DFT results

* Ag<sub>2</sub>MgSiSe<sub>4</sub> [I-4]: HSE06 calculated direct gap E<sub>g</sub>^dir 2.28 eV
* Mg<sub>2</sub>GeSiAs<sub>4</sub> [I-4]: HSE06 calculated direct gap E<sub>g</sub>^dir 1.86 eV
* CuMg<sub>2</sub>AlSe<sub>4</sub> [Pmn2<sub>1</sub>]: HSE06 calculated direct gap E<sub>g</sub>^dir 2.79 eV
* magnesium orthotellurate [R-3]: r2SCANh calculated direct gap E<sub>g</sub>^dir 5.30 eV, calculated band gap with SOC 5.06 eV, ρ 4.51 g/cc, E<sub>compound</sub> − E<sub>competing</sub> phases -50 meV atom⁻¹ [experiment: density = 4.47 g/cm³ (rhombohedral Mg3TeO6 type, X-ray density)]
* InSe<sub>3</sub> [P1]: HSE06 calculated direct gap E<sub>g</sub>^dir 1.54 eV
* Mg<sub>3</sub>MnSe<sub>4</sub> [P-43m]: HSE06 calculated direct gap E<sub>g</sub>^dir 3.34 eV, calculated band gap with SOC 3.27 eV
* K<sub>2</sub>Ga<sub>2</sub>Sb<sub>2</sub>O<sub>7</sub> [P-3]: r²SCAN calculated direct gap E<sub>g</sub>^dir 3.87 eV
* andalusite (Al<sub>2</sub>SiO<sub>5</sub>): HSE06 calculated direct gap E<sub>g</sub>^dir 6.85 eV [experiment: band gap = 9.2 eV (andalusite, 300 K, normal-incidence specular reflectance)]